With r²SCAN, we obtain for diffusion of the pair of substitutional Zn and a vacancy on Ru sites along the Σ5 (310)[001] symmetric tilt grain boundary in CsCl-type RuAl (remark: not checked against measurements) a migration barrier Em, [001] direction of 1.80 eV.

With HSE06 on r2SCAN geometries, we obtain for an H atom (of a hydroxyl; nearest O at 0.986 and 1.74 Å; its O has Ga at 1.86 Å (which has 4 O), In at 2.26 Å (5 O)) at interstitial H (charge -1; as a hydroxyl; nearest metals Ga at 2.4 Å, In at 2.7 Å, Ga at 2.8 Å, Ga at 3.1 Å and Ga at 3.2 Å) in amorphous In-Ga-O with In:Ga = 1:2 (remark: such values missed their lab check, which had only other elements; a learned potential made the glass; metals trap two of the electrons, and in HSE06 such forms are almost never as stable as charge +1; includes a lasting rearrangement of the glass) a ²H quadrupole coupling C_Q (eQV_zz/h) of 0.232 MHz and a η (EFG) of 0.09.

With RPBE, we obtain for AlP (aluminum monophosphide) (space group F-43m) (under (111)[-1-12] shear, all other stress components relaxed) (remark: not checked against measurements; in r2SCAN an instability sets in before the peak) a critical engineering shear strain at the stress peak of 31.5 %.

Calculations on gaseous WOBr3 (name: tribromooxotungsten) with binary-encounter-Bethe (BEB) theory on G0W0 levels//ωB97X-D3(BJ) (remark: not checked against measurements) yield a Maxwell-averaged electron ionisation rate coefficient ⟨σv⟩ at Te = 2 eV of 5.6e-16 m³/s, a Maxwell-averaged electron ionisation rate coefficient ⟨σv⟩ at Te = 3 eV of 4.5e-15 m³/s, a Maxwell-averaged electron ionisation rate coefficient ⟨σv⟩ at Te = 5 eV of 2.9e-14 m³/s and a Maxwell-averaged electron ionisation rate coefficient ⟨σv⟩ at Te = 10 eV of 1.4e-13 m³/s.